First-principles data

Compound & Symmetry & Theory & Result \\
\hline
Pt$_2$BaP$_2$ & I4/mmm & r²SCAN & ε″ (interband, 0.5 eV) 31; ε″ (interband, 0.75 eV) 17; ε″ (interband, 1 eV) 12; ε″ (interband, 1.25 eV) 9.5; ε″ (interband, 1.5 eV) 21; ε″ (interband, 2 eV) 12 \\
Ba2MgAu4Ga3 & P-4m2 & r²SCAN & mean Bader effective charge Q$_B$ of Ba 1.30 e; mean Bader effective charge Q$_B$ of Mg 1.47 e; mean Bader effective charge Q$_B$ of Au -1.22 e; mean Bader effective charge Q$_B$ of Ga 0.27 e \\
Li$_2$CrCO$_7$P & P2$_1$ & r2SCAN+U shifted to the HSE06 gap & photon energy at which the direct absorption coefficient reaches 1 μm⁻¹ 5.24 eV; calculated onset energy in excess of the band gap E$_g$ 0.05 eV; photon energy at which the direct absorption coefficient reaches 10 μm⁻¹ 6.30 eV; linear absorption coefficient (direct transitions, 589 nm) 0.00 per μm; maximum theoretical PV efficiency for a 0.5-micrometer-thick absorber (direct absorption only) 0.0 % \\
heidornite (Na$_2$Ca$_3$B$_5$O$_{18}$S$_2$H$_2$Cl) & - & r²SCAN & principal EFG component V$_{zz}$ at the Na site 0.68 ×10²¹ V/m²; EFG asymmetry parameter η at the Na site 0.79; size of the Na NMR quadrupolar coupling C$_Q$ 1.72 MHz; highest-frequency Na NQR line 0.942 MHz; principal EFG component V$_{zz}$ at the H site 3.95 ×10²¹ V/m²; EFG asymmetry parameter η at the H site 0.08 \\
monoclinic Cr$_2$Rb$_2$O$_7$ & P2$_1$/c & r²SCAN & effective mass of electrons 36.00 m₀ \\
ScBa$_3$Te$_2$O$_9$ & P$\bar{3}$m1 & r²SCAN & principal EFG component V$_{zz}$ at the Sc site 1.01 ×10²¹ V/m²; EFG asymmetry parameter η at the Sc site 0.00; size of the Sc NMR quadrupolar coupling C$_Q$ 5.37 MHz; highest-frequency Sc NQR line 1.15 MHz; principal EFG component V$_{zz}$ at the Te site -2.46 ×10²¹ V/m²; EFG asymmetry parameter η at the Te site 0.00 \\
Ir$_2$Zr$_2$Sc & Cmcm & r²SCAN & Zr–Ir nearest-neighbor distance 2.79 Å; Sc–Ir nearest-neighbor distance 2.84 Å \\
CoMgSr$_3$O$_6$ & C2/c & r2SCAN+U & bulk modulus B 124 GPa \\
UCa$_5$N$_4$ & C2/m & r²SCAN & E$_f$ -1.18 eV per atom \\
Cs$_5$IO$_6$ & C2/m & HSE06 & calculated smallest direct band-gap energy E$_g$,dir 3.12 eV; calculated band gap in the presence of spin-orbit coupling 3.10 eV; calculated direct gap E$_g$,dir with spin-orbit coupling included 3.12 eV \\
NpRb$_2$Cs$_3$O$_6$ & C2/m & r²SCAN & 5p-projected electron count per Cs site in the occupied bands 5.9; Cs 5p-band center vs. VBM (occupied states) -7.90 eV; 4p-projected electron count per Rb site in the occupied bands 6.0; Rb 4p-band center vs. VBM (occupied states) -9.81 eV; 6d-projected electron count per Np site in the occupied bands 1.8; Np 6d-band center vs. VBM (occupied states) -2.53 eV \\
Ag$_6$MgCa$_5$ & Immm & r²SCAN & calculated E$_g$ 0.00 eV \\
In$_2$Sr$_5$N$_4$ & Cmce & r²SCAN & mean Bader basin volume V$_{Bader}$ of Sr 20.9 Å^3; mean Bader basin volume V$_{Bader}$ of In 27.7 Å^3; mean Bader basin volume V$_{Bader}$ of N 20.2 Å^3 \\
Sn$_{12}$Ga$_4$Ba & Im$\bar{3}$ & r²SCAN & calculated band gap in the presence of spin-orbit coupling 0.00 eV \\
C$_{14}$H$_9$F$_3$N$_3$ & P$\bar{1}$ & r2SCAN+rVV10 & 2p-projected electron count per F site in the occupied bands 5.0; F 2p-band center vs. VBM (occupied states) -7.27 eV \\
Pt$_8$La$_2$Sb & Amm2 & r²SCAN & E$_f$ -0.88 eV per atom \\
ZnAlCrS4 & Imma & r²SCAN & S 3p-band center vs. VBM (occupied states) -2.72 eV \\
PdAg$_2$Rb$_3$Br$_9$ & P$\bar{3}$m1 & r2SCAN+rVV10 & volume-specific absorption cross-section σ$_{abs}$/V of a small sphere in H₂O (400–700 nm) 28 μm²/μm³; volume-specific absorption cross-section σ$_{abs}$/V of a small sphere in H₂O (700–1350 nm) 21 μm²/μm³ \\
ordered ZrNi$_2$Ga$_{0.5}$Al$_{0.5}$ & P$\bar{3}$m1 & r²SCAN & elastic constant C$_{11}$ 266 GPa; elastic constant C$_{12}$ 124 GPa; elastic constant C$_{13}$ 109 GPa; elastic constant C$_{33}$ 250 GPa; elastic constant C$_{44}$ 59.9 GPa; elastic constant C$_{14}$ 4.4 GPa \\
NbO(PO4) & P4/n & r²SCAN & ab-plane hole mass 3.0 m₀; m*$_h$,∥c 2.0 m₀ \\
Mn$_2$LiF$_7$ & C2/c & HSE06 & magnitude of the largest Mn magnetic moment within atomic spheres 3.28 μ_B \\
SrCu2SiSe4 & I222 & r²SCAN & ρ 4.92 g/cm^3 \\
Sn$_3$Zn$_2$Ca$_3$ & Cmcm & r²SCAN & mean Bader effective charge Q$_B$ of Ca 1.36 e; mean Bader effective charge Q$_B$ of Zn -0.32 e; mean Bader effective charge Q$_B$ of Sn -1.15 e \\
AlCuRh$_2$ & Fm$\bar{3}$m & r²SCAN & shear modulus μ 91.7 GPa; elastic modulus (E) 241 GPa; transverse contraction ratio 0.31; ρ 9.49 g/cm^3; bulk modulus (K) 214 GPa; A^U 0.87 \\